First-principles data

Within DFT-HSE06, Ti<sub>3</sub>TeS<sub>8</sub> (R-3m) is found to have a theoretical energy band gap of 0.98 eV.
Within r2SCAN+rVV10, (O2)BiF6 (P-1) is found to have a slope of E<sub>g</sub> versus pressure of 22.7 meV/GPa, a theoretical band-gap deformation potential dE_g/d ln V of -0.43 eV, a theoretical volume deformation potential of the minimum direct band gap of -0.43 eV, a d(log moment)/d(log volume) of 0.12 and a B of 18.9 GPa.